First-principles data

Calculations on InCr4Se8 [#216] with DFT (r2SCAN) yield an energy of formation of -0.78 eV/atom.
Calculations on sulvanite Cu3NbS4 [P-43m] with r2SCAN+rVV10 yield an energy of formation of -0.69 eV/atom.
Calculations on In3SnO6 [#148] with DFT (r2SCAN) yield an energy of formation of -1.70 eV/atom.
With DFT (r2SCAN), we obtain for GdCu4Ga [#65] an energy of formation of -0.30 eV/atom.
With DFT (r2SCAN), we obtain for Sc3CO2 [#71] an energy of formation of -2.56 eV/atom.
Calculations on BaYZn2Ge2 [P-3m1] with DFT (r2SCAN) yield an energy of formation of -0.66 eV/atom.
With HSE06+D3, we obtain for YInSe3 [Cmc21] an energy of formation of -1.38 eV/atom.
With r2SCAN+rVV10, we obtain for Zr3ON [R-3] an energy of formation of -2.02 eV/atom.
Calculations on sodium ferrite [#92] with r2SCAN+U yield an energy of formation of -1.79 eV/atom. Experimentally, Na2Fe2O4 (phase not stated) has a formation enthalpy of -1330.5 kJ/mol (298 K).
With r2SCAN+rVV10, we obtain for TaNbSe3 [#11] an energy of formation of -0.95 eV/atom.
Calculations on NaIn5S8 [#166] with r2SCAN+rVV10 yield an energy of formation of -0.84 eV/atom.
With DFT (r2SCAN), we obtain for Ti3Ru [#225] an energy of formation of -0.36 eV/atom.
Calculations on SmMnSbO [#129] with DFT (r2SCAN) yield an energy of formation of -1.95 eV/atom.
With r2SCAN+rVV10, we obtain for AuBi2 [#139] an energy of formation of 0.17 eV/atom.
With hybrid DFT (HSE06), we obtain for Hg3SeS2 [#9] an energy of formation of -0.27 eV/atom.
With r2SCAN+rVV10, we obtain for NdScBr3 [C2/m] an energy of formation of -1.69 eV/atom.